According to r2SCAN meta-GGA, orthorhombic ordered Sc0.75In0.25N(100) surface [Pmmn] (8.0 Å thick film) has an average nearest-neighbor distance of 2.153 Å, a film thickness measured between the outermost atomic centers of 6.543 Å and a shortest interatomic contact of 2.062 Å.

At the r²SCAN+D3(BJ)-ATM level, the point defect Nb_Ti (site 1 of 2) in monoclinic Cu2Ti3O8 [C2/m] (1/6 substitution) (remark: not the ground state) shows a substitutional energy of 0.97 eV.

According to DFT (PBEsol), the point defect V_Hf⁰ in hexagonal ordered Hf0.5Zr0.5NbN2 [P-6m2] (vs. pure elements, 32 atoms/cell) has a formation energy E_f of 2.08 eV.

At the HSE06 hybrid DFT level, tetragonal ordered In0.5Al0.5Sb(100) surface [P-4m2] (6.7 Å thick film) shows a surface energy σ of 0.54 J/m^2.

According to SevenNet-0 (machine-learned potential), Zr3TiVAg [I4/mmm] has an elastic-constant Debye temperature T_D of 204.5 K.

At the DFT (PBEsol) level, the point defect F_i⁰ in orthorhombic Cu2MnGeSe4 [Pmn21] (32-site supercell) (remark: doubtful: the moment doesn't fit the electron count, so bands are partly filled on this k-mesh) shows a density of states N(E) averaged over approximately E_F ± 0.4 eV of 0.209 states/eV per atom, a spin polarisation near the Fermi level of 8.12 %, a net μ_spin per cell of 18.86 μB and a maximum spin magnetic moment on a single atom of 4.077 μB.

According to HSE06 hybrid DFT, tetragonal Mg5Ni(110) surface [P4/mmm] (4.4 Å thick film) (remark: doubtful: it includes the strain energy of another functional's geometry) has a surface energy σ of 0.85 J/m^2.

At the GFN1-xTB (tight binding) level, the point defect V_C⁰ (site 1 of 4) in orthorhombic ordered Sn0.25Si1.25Ge0.5C [Pmm2] (48-site supercell) shows a density of states N(E) averaged over approximately E_F ± 0.4 eV of 0.074 states/eV per atom.

According to optB88-vdW, Hf substituting for Nb in Sr3Nb4O12 [Im-3] (1 in 8) has a density of states N(E) averaged over approximately E_F ± 0.4 eV of 0.167 states/eV per atom.

At the r2SCAN meta-GGA level, tetragonal CdO [I4/mcm] shows a formation enthalpy of -1.15 eV/atom. In the lab, CdO (cubic, Fm-3m) shows a formation enthalpy of -60.86 kcal/mol (298 K).

According to r²SCAN+D3(BJ), the point defect Te_Br in monoclinic WCl3Br [C2/m] (1/6 substitution) (remark: doubtful: it includes the strain energy of another functional's geometry) has a substitutional energy of 1.76 eV.

According to DFT-LDA, a sheet of WSnS4 [Pmmn] (3 layers) has a density of states N(E) averaged over approximately E_F ± 0.2 eV of 0.339 states/eV per atom.

According to HSE06 hybrid DFT, the point defect In_Tl (site 1 of 2) in monoclinic ordered Cs0.5Rb0.5TlI2 [P2/m] (1/8 substitution) has a lattice parameter a of 9.029 Å, a b-axis lattice constant of 5.208 Å, a lattice constant c of 9.035 Å, a mean distance between the dopant and its 6 nearest neighbours of 3.618 Å and a change in average atomic volume of -0.120 %.

According to HSE06 hybrid DFT, orthorhombic ordered Hf0.5Zr0.5Ge(010) surface [Pmc21] (10.7 Å thick film) (remark: doubtful: it includes the strain energy of another functional's geometry) has a surface energy σ of 2.28 J/m^2.

According to MS0, tetragonal ordered Ga0.5Al0.5Sb(110) surface [I-42d] (13.0 Å thick film) has a calculated direct band gap of 1.250 eV.

According to HSE06+D3(BJ), a 2D slab of monoclinic Ga2Se3 [C2/m] (2-layer stack) has an electron affinity χ of 3.64 eV.

At the MS-B86bl level, a film with its surfaces parallel to the (010) planes of Hf3Pt2PdZnIn2 (thickness ≈ 13 Å, indexed as {10-10} in the underlying hexagonal cell) shows an E_vac − E_F of 4.15 eV.

At the DFT (PBEsol) level, the point defect Bi_i⁰ in tetragonal ScZrBi [I4/mmm] (vs. pure elements, 30 atoms/cell) shows a formation energy E_f of 2.98 eV.

According to r2SCAN meta-GGA, a 2D slab of ordered Hf0.5Zr0.5SnSe4 has an average nearest-neighbor distance of 2.686 Å, a geometric thickness (center to center of the outermost atoms) of 3.146 Å, a lattice parameter a of 7.567 Å, a b-axis lattice constant of 13.40 Å, a mean Zr–neighbor distance (6 nearest neighbors) of 2.710 Å and a mean Hf–neighbor distance (6 nearest neighbors) of 2.685 Å.

According to DFT (PBEsol), cubic Mn4Co8PbSb3 [Pm-3m] has a density of states N(E) averaged over approximately E_F ± 0.4 eV of 0.586 states/eV per atom, a spin polarisation near the Fermi level of -17.02 %, a maximum spin magnetic moment on a single atom of 3.398 μB and a mixing enthalpy with respect to Fm-3m MnCo2Pb and Fm-3m MnCo2Sb of -12.42 meV atom⁻¹.

According to PBEsol+DMFT, the (100) surface of TmCo2Ge2 [I4/mmm] (3.9 Å film) has a largest long-lived d-shell local moment in the paramagnetic state of 0.332 μB, a largest instantaneous d-shell magnetic moment of 1.436 μB and a quasiparticle mass enhancement factor m*/m_b of 1.465.

At the GW (G0W0@r²SCAN) level, orthorhombic ordered In0.2Ga0.8Sb(010) surface [Imm2] (10.9 Å thick film) shows a calculated bandgap of 1.14 eV.

According to HISS, tetragonal ordered PdGe0.5Si0.5(110) surface [P4mm] (9.6 Å thick film) (remark: doubtful) has an E_vac − E_F of 4.80 eV.

According to DFT (PBEsol), L12 ScRh3(111) surface (9.0 Å thick film) has a calculated bandgap of 0.00 eV.